First-principles data

Hg3ZnS2Se2 in Pmm2, #25, neutral Zn vacancy, 32-atom supercell, referenced to the pure elements | r2SCAN meta-GGA | ΔE_f 3.26 eV
Cd6S2Se3Te in P3m1, #156, neutral Cd vacancy (site 6 of 6), 48-atom supercell, referenced to the pure elements | MS-PBEl (remark: doubtful: it includes the strain energy of another functional's geometry) | ΔE_f 2.88 eV
Nb12Pd3In in Pmmm, #47, neutral Nb vacancy (site 1 of 5), 32-atom supercell, referenced to the pure elements | rev-vdW-DF2 (remark: doubtful: it includes the strain energy of another functional's geometry) | ΔE_f 2.63 eV
Cd4Hg2Se3Te3 in Pm, #6, neutral Hg vacancy (site 2 of 2), 24-atom supercell, referenced to the pure elements | optB88-vdW (remark: doubtful: it includes the strain energy of another functional's geometry) | ΔE_f 1.06 eV
Mg3CdZn2Se6 in Cm, #8, neutral F interstitial, 36-atom supercell, referenced to the pure elements | r²SCAN+rVV10 | ΔE_f -2.71 eV
Ti2PtAl3 in P6_3/mmc, #194, neutral Al antisite on the Pt site, 36-atom supercell, referenced to the pure elements | HSE06 hybrid DFT (remark: doubtful: it includes the strain energy of another functional's geometry) | ΔE_f 2.75 eV
SnSi15 in P3m1, neutral Si interstitial, 64-atom cell, Si-rich | DFT-LDA (remark: doubtful: it includes the strain energy of another functional's geometry) | ΔE_f 1.78 eV
Pd7Ag in Fm-3m, #225, neutral Ag antisite on the Pd site (next to 2 Ag and 10 Pd), Pd-rich case, periodic cell with 32 atoms | AM05 (remark: doubtful: it includes the strain energy of another functional's geometry) | ΔE_f -0.22 eV